Computed values

| formula | space group | case | method | electronic DOS in a window of about ±0.4 eV centered on the Fermi energy [states/eV per atom] |
|---|---|---|---|---|
| Cu₂HgSnSe₃Te | Cm | - | PBEsol | 0.160 |
| NiZn₆ | Cmcm | Cd-for-Zn substitution (next to 2 Ni and 7 Zn), 1/24 substitution | HISS | 0.195 |